DFT results

Within r²SCAN+rVV10, CdF<sub>2</sub>·2H<sub>2</sub>O [C2/m, monoclinic] is found to have an electrons per atom (filled shells, F 2p) of 5.7 and a band centre from the valence band top (filled shells, F 2p) of -2.09 eV.

Within r²SCAN shifted to the HSE06 gap, KCa<sub>2</sub>TcN<sub>4</sub> [Pmn2<sub>1</sub>, orthorhombic] is found to have a refractive index at long wavelengths of 2.28, an electronic permittivity of 5.20, a refractive index at 589 nm of 2.43, a birefringence at long wavelengths of 0.044, a birefringence at 589 nm of 0.057 and a Abbe number of 11.

WRhB [Cmcm, orthorhombic] was studied in DFT (r2SCAN), where its unscreened plasma energy of free electrons equals 5.07 eV, its least unscreened plasma energy over polarisations equals 4.13 eV, its plasmonic quality −ε1/ε2 at 633 nm equals 0.19, its sunlight absorbed by an opaque piece equals 35 %, its daylight through a 10 nm film equals 16 % and its width of hyperbolic range equals 0.00 eV.

Na2TlAgBr6 [R3] was studied in r²SCAN+rVV10, where its energy above hull equals 13 meV/atom, its cohesive energy equals 2.69 eV/atom, its density equals 4.83 g/cm³ and its formation energy with spin-orbit coupling equals -1.017 eV/atom.

Mg3Fe2O7 [Cmc21] was studied in r²SCAN+U, where its largest spin moment within a sphere equals 3.31 μB and its best other order less best altermagnet equals -9.6 meV per magnetic atom.

Within r²SCAN+rVV10, Cs<sub>3</sub>Sn<sub>2</sub>Br<sub>4</sub>Cl<sub>3</sub> [Immm, orthorhombic] is found to have an electron density of states mass of 0.82 m_e, an effective density of conduction states at 300 K of 1.9e+19 per cm³, a distance to the next conduction band of 0.19 eV, a hole mass of 0.18 m_e, a hole density of states mass of 0.49 m_e and an effective density of valence states at 300 K of 8.6e+18 per cm³.

CaCl2F2 [C2/m] was studied in r²SCAN+rVV10, where its electron mass within layers equals 4.8 m_e, its electron density of states mass equals 4.2 m_e, its effective density of conduction states at 300 K equals 2.1e+20 per cm³, its distance to the next conduction band equals 3.47 eV, its hole mass equals 2.9 m_e and its hole mass within layers equals 1.9 m_e.

Within r²SCAN+rVV10, K3In2P3 [Cmcm] is found to have a bulk modulus of 27 GPa.

Within DFT (r2SCAN), ScCu [Cmcm, orthorhombic] is found to have a formation energy of -0.24 eV/atom.

Within DFT (r2SCAN), CaAu<sub>4</sub>Al<sub>2</sub> [I4/mmm, tetragonal] (remark: metallic, and in good metals electrons carry most of the heat) is found to have a bulk over shear modulus of 3.85, a longitudinal sound speed of 3.67 km/s, a transverse sound speed of 1.61 km/s, a mean sound speed of 1.82 km/s, a Debye temperature of 206 K and a minimum lattice thermal conductivity of 0.55 W/(m K).

Ti<sub>2</sub>VPd [Ama2, orthorhombic] was studied in r²SCAN+SOC, where its magnetic anisotropy constant equals 0.26 MJ/m³ and its magnetic anisotropy energy equals 0.10 meV per magnetic atom.

BaPd<sub>2</sub>Ge<sub>2</sub> [Cmcm, orthorhombic] was studied in DFT (r2SCAN), where its calculated band gap equals 0.00 eV.

Within DFT (r2SCAN), CrFeAl<sub>12</sub> [Amm2, orthorhombic] is found to have a site moments (Cr) of 1.12 μB and a site moments (Fe) of -0.70 μB.

Zr<sub>6</sub>Ge<sub>2</sub>B [P-62m, hexagonal] was studied in DFT (r2SCAN), where its permittivity at 633 nm (ε1) equals -3.6 and its permittivity at 633 nm (ε2) equals 26.

VCrFeGe [F-43m, cubic] was studied in DFT (r2SCAN), where its mean Bader charge (V) equals 0.83 e, its mean Bader charge (Cr) equals 0.23 e, its mean Bader charge (Fe) equals -0.46 e and its mean Bader charge (Ge) equals -0.60 e.

silver arsenate [R3c, rhombohedral] was studied in DFT (r2SCAN), where its electron effective mass equals 0.43 m_e.